Calculated properties

1. AlN (P6_3mc), ordered alloy with B substituting for 1 of 6 Al atoms, hexagonal wurtzite, P31m-symmetric Al5BN6 cell with no net charge, stretched along [0001], free of lateral and shear stress: HSE06 on r²SCAN geometries (remark: not checked against measurements; earlier instabilities weren't tested) ideal tensile strength (ITS) estimate at the critical strain from r2SCAN 30.6 GPa
2. Ge (Fd-3m), uniaxial tension along [100] superimposed on a constant hydrostatic pressure of 8 GPa, other stress components relaxed, stress and strain relative to the hydrostatic state: RPBE (remark: not checked against measurements; in r2SCAN an instability sets in before the peak) ideal strength in tension (first peak of the true stress vs. strain curve) 17.2 GPa, nominal tensile strain at the stress maximum 22.5 %
3. Si3N4 (P6_3/m), β-Si3N4 type, [0001] tension, other stress components relaxed: HSE06 on r²SCAN geometries (remark: the same calculation in r2SCAN missed its lab check) ideal tensile strength (ITS) estimate at the critical strain from r2SCAN 59.8 GPa
4. W (Im-3m), stretched along [210], otherwise unconstrained: RPBE (remark: the same calculation in r2SCAN missed its lab check) ideal strength in tension (first peak of the true stress vs. strain curve) 27.9 GPa
5. perfect crystal of fcc Ir, pulled normal to (113) at 0 K with the lateral lattice held and no shear, in its smallest cell, which allows no slip: PBEsol (remark: not checked against measurements) maximum normal stress in a first-principles tensile test 53.7 GPa
6. GaAs (F-43m), ordered alloy with Mg substituting for 1 of 8 Ga atoms, electrically neutral F-43m cell of Ga7MgAs8, tensile test along [111], fully relaxed apart from the imposed strain: RPBE (remark: not checked against measurements; earlier instabilities weren't tested) ideal strength in tension (first peak of the true stress vs. strain curve) 8.35 GPa, nominal tensile strain at the stress maximum 13.3 %, relative change in ideal tensile strength (ITS) compared with the undoped material -12.7 %
7. RuAl (Pm-3m), uniaxial tension along [100] superimposed on a constant hydrostatic pressure of 8 GPa, other stress components relaxed, stress and strain relative to the hydrostatic state: PBEsol (remark: not checked against measurements) ideal strength in tension (first peak of the true stress vs. strain curve) 26.1 GPa, nominal tensile strain at the stress maximum 15 %
8. CoSi2 (Fm-3m), CaF2-type, under uniaxial tensile stress along [100]: r2SCAN (remark: this method missed its lab check; run without spin, though a magnetic state lies lower at the highest stress; in r2SCAN an instability sets in before the peak) ideal strength in tension (first peak of the true stress vs. strain curve) 42.7 GPa, ideal strength normalized by Young's modulus 0.299